First-principles data

[r²SCAN on HSE06 geometries] monoclinic ZrO2 [No. 14], defect pair of a Cl-for-O substitution and a Ta-for-Zr substitution, charge 0, spin 1, on the O site with 3 Zr at a mean 2.09 Å, about C1 symmetry, nucleus: Zr with 6 O at 2.03 to 2.26 Å and 1 Cl at 2.61 Å, 3.63 Å from the atom with the most spin (remark: hardly checked against measurements for such a metal; the isotropic part is numerically unsure by about 3 MHz; the isotropic part lacks core polarization; in a test radical the isotropic part was over 25% off the all-electron value): isotropic ⁹¹Zr hyperfine coupling a = -4.44 MHz